Simulation summary

Compound  Space group  System  Method  Remark  Result
Nb2HfSe6  -  Sb_{Nb} in a sheet, sublattice concentration 1/6  r²SCAN+SOC  doubtful: it includes the strain energy of another functional's geometry  substitution energy E_sub 2.21 eV
Y2RhZn6  P-3m1  (11-20) surface, 5.6 Å film  PBEsol  -  DOS near E_F (about ±0.2 eV) 0.645 states/eV per atom
V3Fe  Pm-3n  Mn substituting for Fe, 1 in 8  OFR2  -  DOS near E_F (about ±0.4 eV) 0.863 states/eV per atom
tetragonal AgPd3Ca2As4  P-4m2  Au_{Ag}, sublattice concentration 1/4  r2SCAN  -  cell parameter a 4.351 Å; unit-cell edge length c 10.35 Å; average nearest-neighbor distance at the 4-coordinate dopant site 2.612 Å; ΔV/V (per-atom volumes) 0.013 %
Mg2RhIn3  Pmma  neutral N interstitial, 24-atom cell  WC  -  DOS near E_F (about ±0.4 eV) 0.328 states/eV per atom
Cs2PdH4  P42/mnm  -  DD-PBE0  -  theoretical width of the largest electronic gap close to E_F 5.634 eV; theoretical gap between the highest occupied and lowest unoccupied levels 5.634 eV
In4N2PAs  P3m1  Te substituting for P, 1 in 4  optB86b-vdW  doubtful: it includes the strain energy of another functional's geometry  substitution energy E_sub 0.61 eV
orthorhombic Sn4CaSe6 (010)  Cmm2  d_slab = 8.8 Å  HSE06  -  E_vac − E_F 5.20 eV
tetragonal RuCrTa6  I4/mmm  -  r²SCAN-L  -  DOS near E_F (about ±0.2 eV) 0.649 states/eV per atom
monoclinic ZnHf2Si (100)  P21/m  d_slab = 9.9 Å  HSE06  doubtful: it includes the strain energy of another functional's geometry  surface energy 2.07 J/m^2
Ca3Ag3As2P  P-62m  -  MACE-MPA-0+D3(BJ) (machine-learned potential)  -  polycrystalline shear modulus in the Voigt-Reuss-Hill approximation 42.36 GPa; Young's modulus E in the Hill approximation 107.0 GPa; single-crystal elastic constant C11 128.2 GPa; single-crystal elastic constant C12 44.62 GPa; single-crystal elastic constant C13 50.43 GPa; single-crystal elastic constant C33 129.4 GPa
tetragonal La2Mg3Sr (110)  P4/mmm  d_slab = 11.3 Å  PBEsol  -  surface energy 0.76 J/m^2
tetragonal W3Ta2 (110)  P4/mmm  d_slab = 9.0 Å  optB88-vdW  -  DOS near E_F (about ±0.2 eV) 0.723 states/eV per atom
KNaTiF6  P312  neutral F vacancy, 27-atom cell  r²SCAN+D3(BJ)-ATM  -  total magnetic moment per cell 1 Bohr magnetons; largest single-site spin moment (m_max) 0.583 Bohr magnetons
Ni5Pt4  -  (100)-cut slab, approx. thickness: 8 Å, orientation: {110} (parent cubic basis), substitution: Co for outermost Ni  PBEsol  -  DOS near E_F (about ±0.2 eV) 1.338 states/eV per atom; degree of spin polarisation around E_F -60.24 %; largest single-site spin moment (m_max) 2.056 Bohr magnetons
rhombohedral Sb3Se2  R-3m  neutral Sb_{i}, 35-atom supercell  optB88-vdW  -  DOS near E_F (about ±0.4 eV) 0.367 states/eV per atom
Fe2Sc4Si3Ge  Cm  -  HSE06  -  theoretical bandgap 0.00 eV
wurtzite BP  -  Cl_{P}, sublattice concentration 1/36  r2SCAN  -  cell parameter a 3.204 Å; unit-cell edge length c 5.300 Å; average nearest-neighbor distance at the 4-coordinate dopant site 2.258 Å; ΔV/V (per-atom volumes) 0.919 %
orthorhombic V2NiO6  Amm2  -  r2SCAN  -  ΔE_f -2.13 eV/atom
Al3In3P2As3Sb  Pmm2  -  CAM-B3LYP  doubtful: it includes the strain energy of another functional's geometry  mixing energy relative to In6P2As3Sb and Al6P2As3Sb in the Pmm2 structure 14.93 meV atom⁻¹
orthorhombic Al2Ga3Sc3N8  Cmm2  neutral V_{Ga} (site 2 of 2), 32-atom supercell  r2SCAN  -  average outward displacement of the defect's nearest neighbors 0.235 Å; max. displacement of host atoms 0.238 Å
triclinic MgGeF4  P1  isolated sheet, 2-layer stack  LDA  -  ionisation energy 6.93 eV
cubic PtIrSi  F-43m  Ge_{Si}, sublattice concentration 1/8  vdW-DF3-opt1  doubtful: it includes the strain energy of another functional's geometry  substitution energy E_sub 1.27 eV
monoclinic Mg3SrBa4Si4  Pm  -  MACE-MPA-0 (machine-learned potential)  -  ΔE_f -0.33 eV/atom
Sc2YTe4  -  (001)-cut slab, ca. 13 Å thick, in the ordered crystal's own setting, outermost Te sites occupied by Se  HSE12s  -  E_vac − E_F 4.54 eV
trigonal Ni2TiSi6 (10-10)  P-3m1  d_slab = 6.4 Å  HSEsol  -  theoretical bandgap 0.00 eV
monoclinic RuAsP  P2/m  Sn_{As}, sublattice concentration 1/8  r2SCAN  -  cell parameter a 5.339 Å; unit-cell parameter b 2.963 Å; unit-cell edge length c 6.086 Å; average nearest-neighbor distance at the 4-coordinate dopant site 2.561 Å; ΔV/V (per-atom volumes) 1.989 %
monoclinic Bi2Ca2Te3SeBr2  Cm  -  r2SCAN  -  mass per unit volume 5.239 g/cm3; ⟨d_NN⟩ 2.890 Å; cell parameter a 14.63 Å; unit-cell parameter b 4.316 Å; unit-cell edge length c 11.29 Å; lattice angle β of the conventional cell 95.43 degrees
monoclinic Ni2CoTiSi2 (100)  P21/m  d_slab = 11.4 Å  PBEsol  -  surface energy 2.16 J/m^2
cubic CuCo3N  Pm-3m  B_{N}, sublattice concentration 1/8  PBEsol  -  substitution energy E_sub 1.09 eV
trigonal Ni2PtCo3 (11-20)  P3m1  d_slab = 6.4 Å  HSE06  -  largest single-site spin moment (m_max) 2.360 Bohr magnetons
hexagonal SnCrO2  P63/mmc  Sb_{Sn}, sublattice concentration 1/8  HSE06  doubtful: it includes the strain energy of another functional's geometry  substitution energy E_sub 0.40 eV